[WC] Fe3Zn [#71]: magnetic moment = 1.63 μB/atom
[r2SCAN meta-GGA] FeMg6Ge2 [#189] (remark: doubtful: the run may have ended in a false, metastable or unconverged electronic or spin state): density of states within about 0.2 eV of the Fermi level = 0.421 states/eV per atom, spin polarisation near the Fermi level = -23.94 %, largest spin moment on one atom = 2.684 μB